Sc2Mo [P4/nmm, No. 129]
functional: DFT-r2SCAN
wavelength (dip in reflectance): 420 nm
reflectance (dip in reflectance): 46 %

C13H12S2 [P21212, No. 18]
functional: r²SCAN+rVV10
mean Bader basin volume (C): 10.8 Å³
mean Bader basin volume (H): 6.3 Å³
mean Bader basin volume (S): 24.9 Å³

La4BiAsS2 [P2/m]
functional: r²SCAN+rVV10
states at Fermi level with spin-orbit coupling: 0.41 per eV per atom

CaAuSi [Imm2, No. 44]
functional: DFT-r2SCAN
shear modulus: 50.7 GPa
Young's modulus: 127 GPa
Poisson ratio: 0.25
density: 7.33 g/cm³
hydrostatic bulk modulus: 82.5 GPa
universal anisotropy index: 0.24

orthorhombic perovskite CaCoO3 [Pnma, No. 62]
functional: r²SCAN+U
elastic constant (C44): 81.0 GPa
elastic constant (C55): 64.8 GPa
elastic constant (C66): 78.9 GPa

PdPtZn2 [P4/mmm, No. 123]
functional: DFT-r2SCAN
electrons per atom (filled shells, Pd 4d): 9.6
band centre from the Fermi level (filled shells, Pd 4d): -3.23 eV
electrons per atom (filled shells, Pt 5d): 9.3
band centre from the Fermi level (filled shells, Pt 5d): -3.53 eV
electrons per atom (filled shells, Zn 3d): 10
band centre from the Fermi level (filled shells, Zn 3d): -7.47 eV

Na5BaTaP4 [Cc]
functional: r²SCAN+rVV10
electrons per atom (filled shells, Ba 5p): 6.0
band centre from the valence band top (filled shells, Ba 5p): -12.78 eV
electrons per atom (filled shells, Ta 5d): 3.9
electrons per atom (filled shells, P 3p): 4.4
band centre from the valence band top (filled shells, P 3p): -1.39 eV

Ba2CrO5 [C2/m]
functional: r²SCAN shifted to the HSE06 gap
refractive index at long wavelengths: 2.02
electronic permittivity: 4.10
refractive index at 589 nm: 2.18
birefringence at long wavelengths: 0.059
birefringence at 589 nm: 0.106
onset of direct absorption at 1 per μm: 2.44 eV

CaAlO(BO3) [Ccc2, No. 37]
functional: r²SCAN shifted to the HSE06 gap
refractive index at long wavelengths: 1.58
electronic permittivity: 2.49
refractive index at 589 nm: 1.59
birefringence at long wavelengths: 0.031
birefringence at 589 nm: 0.032
Abbe number: 68

Ni3Ir [C2/m, No. 12], 193Ir Mössbauer spectrum
functional: DFT-r2SCAN
isomer shift against Ir metal (Ir): 1.04 mm/s

Au7Zn3 [C2/m]
functional: DFT-r2SCAN
unscreened plasma energy of free electrons: 7.76 eV
least unscreened plasma energy over polarisations: 7.10 eV
plasmonic quality −ε1/ε2 at 633 nm: 1.8
sunlight absorbed by an opaque piece: 21 %
daylight through a 10 nm film: 38 %
width of hyperbolic range: 0.00 eV

HfNbAs2Te2 [Imm2]
functional: DFT-r2SCAN
field gradient Vzz (Hf): 15.1 ×10²¹ V/m²
field gradient's asymmetry (Hf): 0.85
quadrupole coupling size (Hf): 1229 MHz
highest NQR line (Hf): 243 MHz
field gradient Vzz (Nb): -5.95 ×10²¹ V/m²
field gradient's asymmetry (Nb): 0.73

Mg4Au5Zn [P4/mmm, No. 123]
functional: DFT-r2SCAN
states at the Fermi level per eV per atom of its element (Au 5d): 0.048
states at the Fermi level per eV per atom of its element (Zn 3d): 0.004

Cs5K3Cl8 [R-3m, No. 166]
functional: r²SCAN+rVV10
electrons per atom (filled shells, Cs 5p): 6.0
band centre from the valence band top (filled shells, Cs 5p): -5.95 eV
electrons per atom (filled shells, K 3p): 6.0
band centre from the valence band top (filled shells, K 3p): -11.10 eV
electrons per atom (filled shells, Cl 3p): 5.8
band centre from the valence band top (filled shells, Cl 3p): -0.45 eV

NbNi2B4 [Immm, No. 71]
functional: DFT-r2SCAN
reflectance (450 nm): 45 %
reflectance (550 nm): 51 %
reflectance (633 nm): 53 %
reflectance (650 nm): 54 %

CoGe2 [Fm-3m, No. 225]
functional: DFT-r2SCAN
bulk modulus: 140 GPa